Simulation summary

CrNb3S6 (P6322), neutral N interstitial, 40-atom cell, from the pure elements / SevenNet-l3i5 (machine-learned potential) / ΔEf: 2.30 eV